Q: What does PET-OMat-S (machine-learned potential) give for ZnSnCTe in I212121 (+2% isotropic strain within the (001) plane)?
A: The total energy per atom referenced to zero strain is 6.309 meV per atom and the average in-plane normal stress (+ tensile, − compressive) is 2.200 GPa.

Q: What does EAM (force field) give for L11 CuPt in R-3m?
A: The cell volume per atom is 12.8 Å³/atom.

Q: What does GGA-PBEsol give for Co4Cu3 in P3m1 (+3% shear strain between [1-100] and [11-20])?
A: The magnetic moment per atom is 0.88 μ_B/atom.

Q: What does GGA-PBE give for Ta2Zr3Al in R32 (remark: doubtful: it includes the strain energy of another functional's geometry)?
A: The E_f is 0.07 eV/atom.